[DFT-PBEsol] CaScInO₄ [Cmc2₁, #36]: cell volume per atom = 12 Å3/atom
[DFT-PBEsol] Sr3Pt4Ga7 [P-1], neutral Ga vacancy (5-fold site), 28-atom cell: mean density of states in a window of roughly ±0.4 eV centred on E_F = 0.428 states/eV per atom
[r²SCAN+rVV10] kesterite CZGeS [I4̄, #82], point defect Sc_Cu (site 1 of 2), 1 in 8 (remark: doubtful: the moment doesn't fit the electron count, so bands are partly filled on this k-mesh): M_tot per cell = 0.518 μ_B, highest spin moment of any atom = 0.198 μ_B
[r²SCAN+rVV10] MgPt₂Al [I4/mmm, #139] (remark: doubtful: it includes the strain energy of another functional's geometry): E_form = -1.0 eV per atom
[DFT-PBEsol] thallium(I) metaphosphate(001) surface [P2₁/c, #14], 18.1 Å film: E_vac − E_VBM = 6.7 eV
[SG4] In₂GaTeSe₂ [Cm, #8], atomically thin sheet, 1 layer (remark: doubtful): electron affinity χ = 4.0 eV
[DFT (LDA)] RuPtNi₂(110) surface [P4/mmm, #123], 5.6 Å film: work function = 5.4 eV
[r²SCAN+D3(BJ)] AgGaP2Se6 [P-31c], Cd substituting for Ga, 1 in 4: energy of substitution = 0.3 eV